Calculated properties

* amorphous HfO2 with 6.7 F atoms/nm², P atom (bonded to 3 H, and to Hf of the surface) of intact adsorbed PH3, adsorbate coverage of 0.84 per nm²: PBEsol ΔSCF on r2SCAN+rVV10 geometries (remark: not checked against measurements; one small patch, and a learned potential made the glass; the surface is metastable, as it has a lower form; a bond of the surface opens) core-level P 2p3/2 binding-energy shift (relative to P bonded to 3 H in gaseous PH3) 0.16 eV
* gaseous phosphoryl chloride (POCl3), P atom (bonded to O and 3 Cl), free gas-phase molecule: CCSD(T) with a fixed core hole on r2SCAN+rVV10 geometries core-level P 2p3/2 binding-energy shift (relative to P bonded to 3 H in gaseous PH3) 3.99 eV